DFT results

1. Hg3ZnTe4 (Amm2, no. 38), Hg_i⁰ center, 32-atom supercell: r2SCAN computed gap between the highest occupied and lowest unoccupied levels 0.160 eV
2. MgHg2Te3 (P3m1, no. 156): rVV10 computed gap between the highest occupied and lowest unoccupied levels 0.000 eV
3. In4AlN5 (R3m), O substituting for N (site 5 of 5), 1 in 15: r2SCAN-L computed gap between the highest occupied and lowest unoccupied levels 0.000 eV
4. Ag2HgSiSe2Te2 (C2, no. 5), Al_Hg center, site fraction 1/4: PBEsol computed gap between the highest occupied and lowest unoccupied levels 0.000 eV